Simulation summary

- cubic titanium(III) nitride [Fm-3m], (100) cleavage through a layer of interstitial C, 1 C per 4 primitive 2D cells (2.79 nm⁻²), neutral cell, cleavage plane between layers 2.12 Å apart, both faces expose Ti and N: DFT-r2SCAN (remark: not checked against measurements; on the face the guest exchanges with a host atom) change in relaxed work of separation per C atom (bulk-to-surface segregation energy, negative if embrittling) -3.81 eV, relative change in relaxed work of separation with respect to the pure crystal -57.6 %, relaxed W_sep (total for the two surfaces) 1.255 J/m2